{"compound": "Nb2C", "system": "(10-10) film, about 11 Å thick, with Ta for the outermost Nb", "method": "PBEsol", "work function φ [eV]": 3.71}